Q: What does r2SCAN+rVV10 give for polar orthorhombic (Pca21) Hf0.5Zr0.5O2 with Al on 6.25% of the cation sites and W on 3.12% of the cation sites (stress-free, one quasi-random Zr15Hf14Al2WO64 cell, single domain, axis 1 the long one and 3 along the polarization as counted from fluorite) (remark: not checked against measurements)?
A: The substrate-clamped piezoelectric response d33,f along c is -5.19 pm/V.

Q: What does DFT (LDA) give for Ge-substituted Pca2₁ Hf0.5Zr0.5O2, 6.25% of cation sites ((001) film at +2% biaxial strain, one quasi-random Hf15Zr15Ge2O64 cell, single domain, axis 1 the long one and 3 along the polarization as counted from fluorite) (remark: not checked against measurements)?
A: The effective piezoelectric coefficient d33,f of a clamped film along the film normal is -6.41 pm/V.

Task: estimate the DFT (LDA) result for polar o-HfO2 with 3.12% of the cations replaced by Mg and 1.56% of the O sites left vacant as compensation ((111) film at +2% biaxial strain, one quasi-random Hf31MgO63 cell, single domain, axis 1 the long one and 3 along the polarization as counted from fluorite) (remark: not checked against measurements).
Answer: effective piezoelectric coefficient d33,f of a clamped film along the film normal 0.95 pm/V

Q: What does r2SCAN+rVV10 give for polar o-ZrO2 with 6.25% of the cations replaced by Ga and 1.56% of the O sites left vacant as compensation ((111) film at -1% biaxial strain, one quasi-random Zr30Ga2O63 cell, single domain, axis 1 the long one and 3 along the polarization as counted from fluorite) (remark: not checked against measurements; the polar phase is strongly distorted; functionals disagree widely)?
A: The effective piezoelectric coefficient d33,f of a clamped film along the film normal is -10.91 pm/V.

Q: What does DFT (LDA) give for polar o-Hf0.5Zr0.5O2 with 3.12% of the cations replaced by Ba and 1.56% of the O sites left vacant as compensation ((111) film at +2% biaxial strain, one quasi-random Zr16Hf15BaO63 cell, single domain, axis 1 the long one and 3 along the polarization as counted from fluorite) (remark: not checked against measurements)?
A: The effective piezoelectric coefficient d33,f of a clamped film along the film normal is -0.99 pm/V.

Task: estimate the DFT-PBEsol result for Ti-substituted Pca2₁ ZrO2, 12.5% of cation sites ((001) film at 0% biaxial strain, one quasi-random Zr28Ti4O64 cell, single domain, axis 1 the long one and 3 along the polarization as counted from fluorite) (remark: not checked against measurements).
Answer: effective piezoelectric coefficient d33,f of a clamped film along the film normal -8.09 pm/V

Q: What does DFT-PBEsol give for polar orthorhombic (Pca21) HfO2 with Al on 6.25% of the cation sites and Nb on 6.25% of the cation sites ((001) film at -2% biaxial strain, one quasi-random Hf28Al2Nb2O64 cell, single domain, axis 1 the long one and 3 along the polarization as counted from fluorite) (remark: not checked against measurements)?
A: The effective piezoelectric coefficient d33,f of a clamped film along the film normal is -1.93 pm/V.

Task: estimate the DFT-r2SCAN result for polar orthorhombic (Pca21) Hf0.5Zr0.5O2 with Ba on 6.25% of the cation sites and compensating vacancies on 3.12% of the O sites ((001) film at +2% biaxial strain, one quasi-random Hf15Zr15Ba2O62 cell, single domain, axis 1 the long one and 3 along the polarization as counted from fluorite) (remark: not checked against measurements).
Answer: effective piezoelectric coefficient d33,f of a clamped film along the film normal -7.70 pm/V

Q: What does DFT (LDA) give for wurtzite AlN co-doped with Zn (16.7% of cation sites) and Si (16.7% of cation sites) ((0001) film at -2% biaxial strain, one quasi-random Al32Zn8Si8N48 cell, single domain) (remark: the same calculation in r2SCAN+rVV10 missed its lab check)?
A: The effective piezoelectric coefficient d33,f of a clamped film along the film normal is 2.30 pm/V.

Task: estimate the DFT (LDA) result for wurtzite AlN co-doped with Mg (8.33% of cation sites) and Si (8.33% of cation sites) ((0001) film at +2% biaxial strain, one quasi-random Al40Mg4Si4N48 cell, single domain) (remark: the same calculation in r2SCAN+rVV10 missed its lab check).
Answer: effective piezoelectric coefficient d33,f of a clamped film along the film normal 7.22 pm/V

Q: What does DFT-r2SCAN give for wurtzite GaN with Sc on 8.33% of the cation sites ((0001) film at -1% biaxial strain, one quasi-random Ga44Sc4N48 cell, single domain) (remark: the same calculation in r2SCAN+rVV10 missed its lab check)?
A: The effective piezoelectric coefficient d33,f of a clamped film along the film normal is 2.04 pm/V.

Q: What does DFT-PBEsol give for polar o-HfO2 with 6.25% of the cations replaced by Nd and 1.56% of the O sites left vacant as compensation ((111) film at +2% biaxial strain, one quasi-random Hf30Nd2O63 cell, single domain, axis 1 the long one and 3 along the polarization as counted from fluorite) (remark: not checked against measurements)?
A: The effective piezoelectric coefficient d33,f of a clamped film along the film normal is -0.76 pm/V.

Task: estimate the DFT (LDA) result for polar orthorhombic (Pca21) ZrO2 ((001) film at +3% biaxial strain, single domain, axis 1 the long one and 3 along the polarization as counted from fluorite) (remark: not checked against measurements).
Answer: effective piezoelectric coefficient d33,f of a clamped film along the film normal -8.15 pm/V

Q: What does DFT-PBEsol give for wurtzite GaN with Ca on 16.7% of the cation sites and Hf on 16.7% of the cation sites ((0001) film at -2% biaxial strain, one quasi-random Ga32Ca8Hf8N48 cell, single domain) (remark: the same calculation in r2SCAN+rVV10 missed its lab check)?
A: The effective piezoelectric coefficient d33,f of a clamped film along the film normal is 3.34 pm/V.

Task: estimate the DFT (LDA) result for polar orthorhombic HfO2 (No. 29) with 3.12% of the anions replaced by N and 1.56% of the O sites vacant to balance charge ((111) film at -2% biaxial strain, Hf32O61N2 cell, single domain, axis 1 the long one and 3 along the polarization as counted from fluorite) (remark: not checked against measurements).
Answer: effective piezoelectric coefficient d33,f of a clamped film along the film normal -1.87 pm/V

Task: estimate the DFT (LDA) result for polar o-HfO2 with 6.25% of the cations replaced by Er and 1.56% of the O sites left vacant as compensation ((111) film at -2% biaxial strain, one quasi-random Hf30Er2O63 cell, single domain, axis 1 the long one and 3 along the polarization as counted from fluorite) (remark: not checked against measurements).
Answer: effective piezoelectric coefficient d33,f of a clamped film along the film normal -2.43 pm/V

Task: estimate the r2SCAN+rVV10 result for Hf0.5Zr0.5O2 in the polar orthorhombic Pca2_1 phase ((101) film at +1% biaxial strain, one quasi-random Hf16Zr16O64 cell, single domain, axis 1 the long one and 3 along the polarization as counted from fluorite) (remark: not checked against measurements).
Answer: effective piezoelectric coefficient d33,f of a clamped film along the film normal -3.11 pm/V

Task: estimate the r2SCAN+rVV10 result for wurtzite GaN alloyed with Sc at 33.3% of the cation sites ((0001) film at +2% biaxial strain, one quasi-random Ga32Sc16N48 cell, single domain) (remark: this method missed its lab check).
Answer: effective piezoelectric coefficient d33,f of a clamped film along the film normal 13.06 pm/V

Task: estimate the DFT-r2SCAN result for wurtzite AlN co-doped with Ca (8.33% of cation sites) and Si (8.33% of cation sites) ((0001) film at +1% biaxial strain, one quasi-random Al40Ca4Si4N48 cell, single domain) (remark: the same calculation in r2SCAN+rVV10 missed its lab check).
Answer: effective piezoelectric coefficient d33,f of a clamped film along the film normal 5.40 pm/V

Q: What does DFT-PBEsol give for polar o-HfO2 with 6.25% of the cations replaced by Al and 1.56% of the O sites left vacant as compensation ((001) film at 0% biaxial strain, one quasi-random Hf30Al2O63 cell, single domain, axis 1 the long one and 3 along the polarization as counted from fluorite) (remark: not checked against measurements)?
A: The effective piezoelectric coefficient d33,f of a clamped film along the film normal is -4.12 pm/V.

Q: What does DFT (LDA) give for wurtzite AlN co-doped with Mg (8.33% of cation sites) and Zr (8.33% of cation sites) ((0001) film at -2% biaxial strain, one quasi-random Al40Mg4Zr4N48 cell, single domain) (remark: the same calculation in r2SCAN+rVV10 missed its lab check)?
A: The effective piezoelectric coefficient d33,f of a clamped film along the film normal is 4.73 pm/V.

Task: estimate the DFT (LDA) result for wurtzite AlN with Sc on 16.7% of the cation sites ((0001) film at +3% biaxial strain, one quasi-random Al40Sc8N48 cell, single domain) (remark: not checked against measurements).
Answer: effective piezoelectric coefficient d33,f of a clamped film along the film normal 17.72 pm/V

Q: What does DFT-PBEsol give for Ge-substituted Pca2₁ ZrO2, 6.25% of cation sites ((111) film at +1% biaxial strain, one quasi-random Zr30Ge2O64 cell, single domain, axis 1 the long one and 3 along the polarization as counted from fluorite) (remark: not checked against measurements)?
A: The effective piezoelectric coefficient d33,f of a clamped film along the film normal is -1.82 pm/V.

Q: What does DFT-PBEsol give for wurtzite AlN co-doped with Ca (8.33% of cation sites) and Zr (8.33% of cation sites) ((0001) film at +2% biaxial strain, one quasi-random Al40Ca4Zr4N48 cell, single domain) (remark: the same calculation in r2SCAN+rVV10 missed its lab check)?
A: The effective piezoelectric coefficient d33,f of a clamped film along the film normal is 11.05 pm/V.